Calculated properties

Within vdW-DF2, tricarbonyl(2,3-dimethylbutadiene)ruthenium adsorbed on bare Ru(0001) (associative (non-dissociative) adsorption at 0.99 nm⁻²) (remark: the same calculation in r2SCAN+rVV10 missed its lab check; at best metastable, as a reacted form is lower in r2SCAN+rVV10) is found to have an adsorption energy (negative if bound) of -1.36 eV.

Within HSE06-D3//r2SCAN+rVV10, atomic H adsorbed on fluorinated monoclinic ZrO2(001), with 7.5 bridging F per nm² (surface coverage 0.93 /nm²) (remark: not checked against measurements) is found to have an adsorption energy (negative if bound) of -1.11 eV and an adsorption energy (against half a free H2 molecule) of 1.15 eV.

AlMe2Cl adsorbed on fluorinated α-Al2O3(0001), with 15.3 bridging F per nm² (associative (non-dissociative) adsorption at 0.73 nm⁻²) was studied in RPA@PBEsol//r2SCAN+rVV10 (remark: not checked against measurements; counts from the monomer, though the vapour can be largely dimers), where its adsorption energy (negative if bound) equals -0.25 eV.

atomic F adsorbed on aminated monoclinic HfO2(001), with 3.8 bridging NH2 and 3.8 bridging OH per nm² (surface coverage 0.95 /nm²) was studied in ωB97M-V//r2SCAN+rVV10 (remark: not checked against measurements; the surface is metastable, as it has a lower form; a bond of the surface opens), where its adsorption energy (negative if bound) equals -3.01 eV and its adsorption energy (against half a free F2 molecule) equals -2.19 eV.

WOCl₄ adsorbed on Si-terminated t-WSi₂(112) was studied in RPBE//rev-vdW-DF2 (remark: the same calculation in rev-vdW-DF2 missed its lab check; some starts fell apart, so it may be short-lived), where its adsorption energy (negative if bound) equals -0.83 eV and its formation energy (against W(s), HCl(g), H2O(g) and H2(g)) equals -2.05 eV.

Within optB88-vdW//rev-vdW-DF2, CO₂* on Ni/Si-terminated NiSi(111) (remark: the same calculation in rev-vdW-DF2 missed its lab check) is found to have an adsorption energy (negative if bound) of -0.94 eV and a formation energy (against H2O(g), CH4(g) and H2(g)) of 0.93 eV.

O3 adsorbed on Rh(111) precovered with 1.9 (EtCp) per nm² (1.57 nm² cell) was studied in RPBE//rev-vdW-DF2 (remark: the same calculation in rev-vdW-DF2 missed its lab check on clean surfaces; includes a transfer of charge that depends on the cell, and is probably overstated; an adsorbed state may be short-lived; only a state on top of the layer, and a chemisorbed one may have been missed; it may split as it lands), where its adsorption energy (negative if bound) equals -0.43 eV.

Within ωB97M-V//r2SCAN+rVV10, SiH2(NEt2)2 adsorbed on fluorinated wurtzite ZnO(10-10), with 11.9 F per nm² (coverage 0.50 per nm², intact) (remark: not checked against measurements; the surface is metastable, as it has a lower form; a bond of the surface opens) is found to have an adsorption energy (negative if bound) of -1.68 eV.

(2,4-dimethylpentadienyl)(ethylcyclopentadienyl)ruthenium adsorbed on amorphous SiO2 with 4.1 OH per nm² (associative (non-dissociative) adsorption at 0.69 nm⁻²) was studied in HSE06-D3//r2SCAN+rVV10 (remark: the same calculation in r2SCAN+rVV10 missed its lab check; one small patch, and a learned potential made the glass; the surface is metastable, as it has a lower form), where its adsorption energy (negative if bound) equals -1.32 eV.

atomic O adsorbed on fluorinated hexagonal La2O3(0001), with 15.0 F per nm² (surface coverage 0.83 /nm²) was studied in r2SCAN+rVV10 (remark: not checked against measurements; the clean slab may have lower forms; one of several forms of this termination; the surface is metastable, as it has a lower form; a bond of the surface opens), where its adsorption energy (negative if bound) equals -2.85 eV and its adsorption energy (against half a free O2 molecule) equals -0.01 eV.

H₂* on CH-precovered Ir(111), 7.8 CH nm⁻² (periodic surface cell of 1.03 square nanometres) was studied in r2SCAN+rVV10//rev-vdW-DF2 (remark: the same calculation in rev-vdW-DF2 missed its lab check on clean surfaces), where its adsorption energy (negative if bound) equals -0.15 eV and its change in adsorption energy from the clean surface (positive if weaker) equals -0.10 eV.

AsH₃/anatase-TiO₂(101), clean surface (associative (non-dissociative) adsorption at 0.86 nm⁻²) was studied in r2SCAN+rVV10 (remark: not checked against measurements), where its adsorption energy (negative if bound) equals -0.57 eV.

Within r2SCAN+rVV10, HCl/θ-TaN(0001) with a full monolayer of NH on the next-layer N positions (associative (non-dissociative) adsorption at 1.12 nm⁻²) (remark: not checked against measurements; an idealized termination; at best metastable, as a reacted form is lower in r2SCAN+rVV10) is found to have an adsorption energy (negative if bound) of -0.40 eV.

RuCp2 adsorbed on Si(111), with one H on each top Si atom (associative (non-dissociative) adsorption at 0.87 nm⁻²) was studied in RPA@PBEsol//r2SCAN+rVV10 (remark: not checked against measurements), where its adsorption energy (negative if bound) equals -0.31 eV.

Within RPBE-D3//r2SCAN+rVV10, atomic H adsorbed on fluorinated bixbyite In2O3(111), with 10.1 F per nm² (surface coverage 0.56 /nm²) (remark: not checked against measurements; a self-trapped state could be lower; the gap nearly closes, so it's sensitive to the cell and method; one of several forms of this termination) is found to have an adsorption energy (negative if bound) of -3.19 eV and an adsorption energy (against half a free H2 molecule) of -0.90 eV.

EtOH adsorbed on bare Ge(100), with buckled dimers (p(2×2)) (associative (non-dissociative) adsorption at 0.78 nm⁻²) was studied in ωB97M-V//r2SCAN+rVV10 (remark: the same calculation in r2SCAN+rVV10 missed its lab check), where its adsorption energy (negative if bound) equals -1.06 eV.

SiHMe3 adsorbed on amorphous Si3N4 with 4.3 NH2 and 4.3 NH per nm² (coverage 0.86 per nm², intact) was studied in RPBE-D3//r2SCAN+rVV10 (remark: not checked against measurements; one small patch, and a learned potential made the glass; the surface is metastable, as it has a lower form; at best metastable, as a reacted form is lower in r2SCAN+rVV10), where its adsorption energy (negative if bound) equals -0.49 eV.

SiMe3(NMe2) adsorbed on bare β-Ga2O3(010) (coverage 0.73 per nm², intact) was studied in HSE06-D3//r2SCAN+rVV10 (remark: not checked against measurements; the surface is metastable, as it has a lower form), where its adsorption energy (negative if bound) equals -2.04 eV.

Within r2SCAN+rVV10, H₂O on clean NiAl(110) (associative (non-dissociative) adsorption at 1.08 nm⁻²) (remark: this method missed its lab check) is found to have an adsorption energy (negative if bound) of -0.64 eV.

acetone adsorbed on amorphous Si2N2O with 1.7 NH2, 3.4 OH and 3.4 NH per nm² (coverage 0.85 per nm², intact) was studied in r2SCAN+rVV10 (remark: not checked against measurements; one small patch, and a learned potential made the glass; the surface is metastable, as it has a lower form), where its adsorption energy (negative if bound) equals -1.07 eV.

AlCpI2 adsorbed on Al-terminated γ-TiAl(110) was studied in RPBE//rev-vdW-DF2 (remark: the same calculation in rev-vdW-DF2 missed its lab check; some starts fell apart, so it may be short-lived), where its adsorption energy (negative if bound) equals -0.57 eV and its formation energy (against Al(s), CH4(g), HI(g) and H2(g)) equals 4.05 eV.

Within ωB97M-V//r2SCAN+rVV10, Hf(NMe2)4 adsorbed on bare InP(110) (coverage 0.68 per nm², intact) (remark: the same calculation in r2SCAN+rVV10 missed its lab check) is found to have an adsorption energy (negative if bound) of -2.28 eV.

Cl* on N-precovered, Si-terminated tetragonal MoSi₂(112) (7.3 N/nm²) (periodic surface cell of 1.24 square nanometres) was studied in rev-vdW-DF2 (remark: this method missed its lab check on clean surfaces; the surface itself rearranges; the layer has a lower arrangement that the search missed; may include a further rebuilding of the surface), where its adsorption energy (negative if bound) equals -3.77 eV and its change in adsorption energy from the clean surface (positive if weaker) equals 0.01 eV.

IrCp(CO)2 adsorbed on Si-terminated IrSi(011) (axes b < a < c) was studied in rev-vdW-DF2 (remark: this method missed its lab check), where its adsorption energy (negative if bound) equals -2.23 eV and its formation energy (against Ir(s), CH4(g), H2O(g) and H2(g)) equals 8.10 eV.